Calculations on FrCsPtH2 [P4/nmm] with PET-MAD-S 1.6+D3(BJ) (machine-learned potential) yield a ΔE vs. P4/mmm order of 2.176 meV/atom.